* H-covered Ru(0001) (θ = 1 ML, fcc sites), N atom (in C16H40N4Ta, which has no bond to the surface; bonded to H, 2 C and Ta) of reacted Ta(NtBu)(NEt2)3 (turned into C16H40N4Ta (with H from the slab, with no bond to the surface)), surface concentration Γ = 0.63 nm⁻²: r²SCAN+rVV10 (remark: other products may be lower) d(N–H) 1.04 Å, d(N–C) 1.50 Å, d(N–Ta) 2.22 Å, vertical position with respect to the top non-H surface atom prior to adsorption 3.7 Å
* bare Rh(111), N atom (bonded to H and 2 C, and to Rh of the surface) of intact adsorbed HNEt2, coverage 1.01 per nm²: r²SCAN+rVV10 d(N–H) 1.02 Å, length of the shortest nitrogen–carbon bond 1.48 Å, N-C bond length (max) 1.49 Å, d(N–Rh_surf) 2.16 Å, vertical position with respect to the top non-H surface atom prior to adsorption 2.3 Å
* amorphous HfO<sub>2</sub> surface at a coverage of 6.7 F atoms per nm², N atom (bonded to H and 2 C, and to Hf of the surface; donating an H bond to F) of intact adsorbed HNMe2, surface concentration Γ = 0.84 nm⁻²: r²SCAN+rVV10 (remark: one small patch, and a learned potential made the glass; the surface is metastable, as it has a lower form; a bond of the surface opens) d(N–H) 1.02 Å, d(N–C) 1.48 Å, d(N–Hf_surf) 2.36 Å, r(H···F) as hydrogen-bond donor 2.08 Å, vertical position with respect to the top non-H surface atom prior to adsorption -0.4 Å
* GaAs(100)-(2×2), ending in As dimers with one H each, N atom (in C5H16NSi, which has no bond to the surface; bonded to H, 2 C and Si) of reacted SiMe3(NMe2) (turned into C5H16NSi (with H from the slab, with no bond to the surface)), surface concentration Γ = 0.78 nm⁻²: r²SCAN+rVV10 (remark: other products may be lower) d(N–H) 1.10 Å, d(N–C) 1.48 Å, d(N–Si) 1.85 Å, vertical position with respect to the top non-H surface atom prior to adsorption 2.6 Å